DFT results

Calculations on tetragonal Ba2Al4Si3Ge (P-4m2, tetragonal) with r²SCAN yield a density of states within about 0.4 eV of the Fermi energy of 0.306 states/eV per atom.
Calculations on a Cr_Zn center in Ti2ZnN MAX phase (1 out of 8) with LDA yield a density of states within about 0.4 eV of the Fermi energy of 0.635 states/eV per atom, a DOS spin polarization near EF of 3.79 %, a total magnetization of the cell of 2.78 μ_B and a largest single-site spin moment (m_max) of 2.724 μ_B.
With MS1, we obtain for a neutral Ta-on-Nb antisite in Ta6Nb (R-3) (35-atom cell) a density of states within about 0.4 eV of the Fermi energy of 1.352 states/eV per atom.
Calculations on monoclinic ZrAuGe2 (zirconium gold germanide) (C2/m, monoclinic) with optB88-vdW yield a density of states within about 0.4 eV of the Fermi energy of 0.445 states/eV per atom.
With vdW-DF3-opt2, we obtain for a neutral Pd_Zr center in tetragonal intermetallic Sc2ZrPd (P4/mmm, tetragonal) (32-atom simulation cell) a density of states within about 0.4 eV of the Fermi energy of 1.067 states/eV per atom.
With rMS-RPBEl, we obtain for a Sc_Nb center in 2H-NbS2 (P63/mmc, hexagonal) (Sc doping level: 25%) a density of states within about 0.4 eV of the Fermi energy of 0.669 states/eV per atom.
With r²SCAN, we obtain for a neutral C_Si center in cubic Sc3SiC (Pm-3m, cubic) (35-atom simulation cell) a density of states within about 0.4 eV of the Fermi energy of 0.497 states/eV per atom.
With r²SCAN, we obtain for a W_Nb center (site 1 of 5) in tetragonal intermetallic Nb14ZnSn (P4/mmm, tetragonal) (1 out of 28) a density of states within about 0.4 eV of the Fermi energy of 0.988 states/eV per atom.
Calculations on tetragonal intermetallic Cd2Au2InSn (P-4m2, tetragonal) with HSE yield a density of states within about 0.4 eV of the Fermi energy of 0.295 states/eV per atom.
Calculations on Cl substituting for Te in Pd2AgTe4 (I41/amd) (1 in 16) with SOGGA yield a density of states within about 0.4 eV of the Fermi energy of 0.559 states/eV per atom.
Calculations on Y6Sb2AsTe3 (P-1) with WC yield a density of states within about 0.4 eV of the Fermi energy of 0.372 states/eV per atom.
Calculations on a neutral V_Cl center in tetragonal Cs2RuCl2Br4 (I4/mmm, tetragonal) (36-atom simulation cell) with GGA-PBEsol yield a density of states within about 0.4 eV of the Fermi energy of 0.501 states/eV per atom, a DOS spin polarization near EF of -79.18 %, a total magnetization of the cell of 7 μ_B and a largest single-site spin moment (m_max) of 1.200 μ_B.
With r²SCAN, we obtain for Mg substituting for Zn (site 2 of 2) in Y4Zn3Al (R-3m) (8.33% Mg) a density of states within about 0.4 eV of the Fermi energy of 0.694 states/eV per atom.
With GGA-PBEsol, we obtain for monoclinic Sr2ScZrO6 (strontium scandium zirconium oxide) (C2/m, monoclinic) a density of states within about 0.4 eV of the Fermi energy of 0.872 states/eV per atom.
With WC, we obtain for CsCl-type CaPd (Pm-3m, cubic) a density of states within about 0.4 eV of the Fermi energy of 0.385 states/eV per atom.
Calculations on a neutral I vacancy in Cs2TcBr4I2 (I4/mmm) (36-atom cell) with GGA-PBEsol (remark: doubtful: a missing or small moment may come from starting with too little spin, or none) yield a density of states within about 0.4 eV of the Fermi energy of 0.804 states/eV per atom.
Calculations on a neutral V_Pd center (8-fold site) in tetragonal intermetallic MgY2Pd3Al4 (P-4m2, tetragonal) (40-atom simulation cell) with r²SCAN yield a density of states within about 0.4 eV of the Fermi energy of 0.547 states/eV per atom.
With GGA-PBEsol, we obtain for a neutral C_i center in orthorhombic intermetallic AuCu14Zn (Amm2, orthorhombic) (48-atom simulation cell) a density of states within about 0.4 eV of the Fermi energy of 0.297 states/eV per atom.
With HSE, we obtain for a neutral Br-on-Sb antisite in La5Sb3Br (P63/mcm) (36-atom cell) a density of states within about 0.4 eV of the Fermi energy of 0.567 states/eV per atom.
Calculations on a Sb_Te center (site 2 of 2) in hexagonal ZrTe2 (zirconium telluride) (P63mc, hexagonal) (1 out of 16) with r²SCAN (remark: doubtful: the average over energy may be far from the value at the Fermi level itself, and can even change the other way) yield a density of states within about 0.4 eV of the Fermi energy of 0.270 states/eV per atom.
Calculations on a Fe_Co center (8-fold site) in rhombohedral intermetallic MnCo4Ga3 (R-3m, rhombohedral) (1 out of 16) with GGA-PBEsol (remark: doubtful: the average over energy may be far from the value at the Fermi level itself, and can even change the other way) yield a density of states within about 0.4 eV of the Fermi energy of 0.642 states/eV per atom and a DOS spin polarization near EF of 33.31 %.
With HSEsol, we obtain for a neutral Zr vacancy in Zr6NO (R-3) (32-atom cell) a density of states within about 0.4 eV of the Fermi energy of 0.527 states/eV per atom.
With r2SCAN+rVV10, we obtain for GeTe2 (P-3m1) a density of states within about 0.4 eV of the Fermi energy of 0.546 states/eV per atom.
Calculations on orthorhombic intermetallic Ta2VRu5 (Pbam, orthorhombic) with r2SCAN+SOC yield a density of states within about 0.4 eV of the Fermi energy of 0.498 states/eV per atom.
Calculations on a neutral Ru_Ge center (site 1 of 2) in tetragonal BaLaRu2Ge2 (barium lanthanum ruthenium germanide) (P4mm, tetragonal) (24-atom simulation cell) with GGA-PBEsol (remark: doubtful: the average over energy may be far from the value at the Fermi level itself, and can even change the other way) yield a density of states within about 0.4 eV of the Fermi energy of 0.738 states/eV per atom.
Calculations on tetragonal YMnRuC2 (yttrium manganese ruthenium carbide) (I-4m2, tetragonal) with HSE (remark: doubtful: it relaxed to a cell whose proportions differ from the given one's by over 8%) yield a density of states within about 0.4 eV of the Fermi energy of 0.240 states/eV per atom, a DOS spin polarization near EF of 19.37 % and a largest single-site spin moment (m_max) of 3.069 μ_B.
Calculations on a Si_Nb center in body-centered cubic Nb (1 out of 32) with GGA-PBEsol yield a density of states within about 0.4 eV of the Fermi energy of 1.238 states/eV per atom.
Calculations on CaTaNbRu3 (I4/mmm) with r²SCAN yield a density of states within about 0.4 eV of the Fermi energy of 0.554 states/eV per atom, a Voigt–Reuss–Hill shear modulus of 79.74 GPa, an aggregate Young's modulus Y (VRH) of 201.6 GPa, a mixing enthalpy with respect to P4/mmm CaNb2Ru3 and P4/mmm CaTa2Ru3 of 0.924 meV atom⁻¹, a Poisson's ratio νH in the Hill approximation of 0.264 and a longitudinal wave speed cL in a polycrystal of 5.006 km/s.
With HSE, we obtain for a neutral Cu vacancy in Ti2WCu (P4/mmm) (32-atom cell) a density of states within about 0.4 eV of the Fermi energy of 0.751 states/eV per atom.
With GGA-PBEsol, we obtain for monoclinic Sc4SbBi3 (P2/c, monoclinic) a density of states within about 0.4 eV of the Fermi energy of 0.222 states/eV per atom, a Voigt–Reuss–Hill shear modulus of 33.63 GPa, an aggregate Young's modulus Y (VRH) of 86.32 GPa and a Poisson's ratio νH in the Hill approximation of 0.283.
With HSE, we obtain for a neutral V_Si center (next to 4 Mo, 1 Nb and 5 Si) in orthorhombic NbMo2Si6 (niobium molybdenum silicide) (C222, orthorhombic) (36-atom simulation cell) a density of states within about 0.4 eV of the Fermi energy of 0.277 states/eV per atom.
Calculations on a neutral V_In center in tetragonal intermetallic MnPd6In (P4/mmm, tetragonal) (32-atom simulation cell) with GGA-PBEsol yield a density of states within about 0.4 eV of the Fermi energy of 0.936 states/eV per atom, a DOS spin polarization near EF of 4.27 %, a total magnetization of the cell of 17.48 μ_B and a largest single-site spin moment (m_max) of 3.905 μ_B.